Q: What does r2SCAN-L give for rhombohedral lithium silver indium chloride LiAg2InCl6 (R3) (at the lattice parameters of LiAg2BiCl6)?
A: The effective mass of electrons is 0.45 m0.

Q: What does PBEsol give for cubic sodium lithium niobium oxide NaLi3Nb4O12 (Im-3m) (remark: doubtful)?
A: The effective mass of electrons is 0.38 m0.

Task: estimate the r2SCAN result for tetragonal rubidium silver mercury sulfide RbAgHgS2 (I-4m2).
Answer: effective mass of electrons 0.18 m0

Task: estimate the r2SCAN result for Sr8Sn3GeP8 (P1).
Answer: effective mass of electrons 0.66 m0

Q: What does rev-vdW-DF2 give for GaAlSe2 (P-6m2) (-2% biaxial strain in the (0001) plane)?
A: The effective mass of electrons is 0.55 m0.

Q: What does LDA give for C6H22Br4N2Sn (P-1) (at 3 GPa)?
A: The effective mass of electrons is 1.01 m0.

Task: estimate the LDA result for PbMn2Cl6 (P-31m).
Answer: effective mass of electrons 1.18 m0

Task: estimate the AM05 result for rhombohedral Hf3Si3N8 (R3) (ε_biax = +3% in the (0001) plane) (remark: doubtful).
Answer: effective mass of electrons 0.87 m0

Q: What does PBEsol give for Ca5MnSe6 (C2/m) (remark: doubtful)?
A: The effective mass of electrons is 0.46 m0.

Q: What does SCAN give for KIrS2 (P63/mmc)?
A: The effective mass of electrons is 0.42 m0.

Q: What does rVV10 give for triclinic C9Fe3O9Te2 (P-1) (at 1 GPa) (remark: doubtful)?
A: The effective mass of electrons is 3.84 m0.

Q: What does HLE16 give for tetragonal CS2 (P42/mnm) (at 4 GPa)?
A: The effective mass of electrons is 1.73 m0.

Task: estimate the r2SCAN result for monoclinic SnSi3O8 (C2) (biaxially strained by +4.5% in the (001) plane, cell otherwise fixed).
Answer: effective mass of electrons 0.78 m0

Task: estimate the GAM result for trigonal Ga2Al4AsP5 (P3m1).
Answer: effective mass of electrons 0.42 m0

Q: What does HSE06+D3 give for monoclinic CCl3F3Si (C2/m)?
A: The effective mass of electrons is 1.31 m0.

Q: What does r2SCAN give for low quartz (SiO2) (+3% shear, axes [0001] and [11-20])?
A: The effective mass of electrons is 0.50 m0.
As measured, SiO2 (amorphous) has an electron mass of 0.5 m_e (film, tunnelling effective mass, thermally grown thin oxide, Fowler-Nordheim tunnelling).

Task: estimate the rVV10 result for C14H12Br4 (P-1) (at 1.5 GPa).
Answer: effective mass of electrons 0.85 m0

Task: estimate the r2SCAN+D3(BJ) result for Hf2PdS6 (P-1).
Answer: effective mass of electrons 0.60 m0

Q: What does rSCAN give for trigonal scandium bismuth oxide ScBiO3 (P-3m1)?
A: The effective mass of electrons is 0.56 m0.

Q: What does HSE12+SOC give for C3H3IN2O3 (P21/m) (remark: doubtful)?
A: The effective mass of electrons is 5.99 m0.

Task: estimate the r2SCAN+rVV10 result for C4Cl6Ge2O4Ru (P21/c) (remark: doubtful).
Answer: effective mass of electrons 4.17 m0

Q: What does r2SCAN give for rhombohedral scandium nickel tantalum oxide ScNi2TaO6 (R3) (remark: doubtful)?
A: The effective mass of electrons is 4.25 m0.

Q: What does rSCAN give for monoclinic Ba2GeS3 (C2/c)?
A: The effective mass of electrons is 0.62 m0.

Task: estimate the HSE06 result for tetragonal rubidium potassium tin chloride RbKSnCl6 (I-4).
Answer: effective mass of electrons 0.63 m0